First-principles data

r²SCAN, of the electrons alone, at long wavelengths gives Al(SCN)S (P-1) a birefringence of 0.510 and a refractive index of 2.065. r²SCAN, of the electrons alone, at long wavelengths predicts that BiF5 (I4/m) has a birefringence of 0.014 and a refractive index of 1.615. r²SCAN, of the electrons alone, at long wavelengths gives Ti2O3(CNO)2 (Cm) a birefringence of 0.380 and a refractive index of 2.175. r²SCAN, of the electrons alone, at long wavelengths gives LuAlF$_6$ (R$\bar{3}$) a birefringence of 0.007 and a refractive index of 1.441. r²SCAN, of the electrons alone, at long wavelengths predicts that K$_3$ReO$_2$(CN)$_4$ (P$\bar{1}$) has a birefringence of 0.113 and a refractive index of 1.598. r²SCAN, of the electrons alone, at long wavelengths predicts that scandium oxyfluoride (R$\bar{3}$m) has a birefringence of 0.108 and a refractive index of 1.920. r²SCAN, of the electrons alone predicts that Na$_2$PdTeSe (Cmc2$_1$) has a birefringence of 1.204. HSE06, of the electrons alone, at long wavelengths predicts that PON (P212121) has a birefringence of 0.190 and a refractive index of 1.720. HSE06, of the electrons alone, at long wavelengths gives stannous sulfate (Pnma) a birefringence of 0.078 and a refractive index of 1.695. r²SCAN, of the electrons alone, at long wavelengths gives monoclinic Na₂PtCl₆ (No. 14) a birefringence of 0.014 and a refractive index of 1.894. r²SCAN, of the electrons alone, at long wavelengths gives monoclinic ScAlSe₃ (No. 12) a birefringence of 0.308 and a refractive index of 2.515. HSE06, of the electrons alone, at long wavelengths predicts that TaOF3 (Cmcm) has a birefringence of 0.362 and a refractive index of 1.546.